{"compound": "tetragonal germanium oxide", "system": "Mo substituting for Ge, charge 0, spin 1, about D2h symmetry, nucleus: Ge with 6 O at 1.86 to 1.91 Å, 3.47 Å from the atom with the most spin, mean of 4 alike", "method": "HSE06 hybrid DFT", "nuclear quadrupole coupling constant CQ of ⁷³Ge [MHz]": 18.8, "EFG asymmetry (Vxx − Vyy)/Vzz": 0.57, "site spin magnetisation (Voronoi-cell integration) [electrons]": 0.005, "l = 0 projected spin population in the atom's PAW sphere [electrons]": 0.004, "PAW-sphere p spin population of the atom [electrons]": 0.003, "d-projected spin magnetization within the atom's PAW sphere [electrons]": 0.001}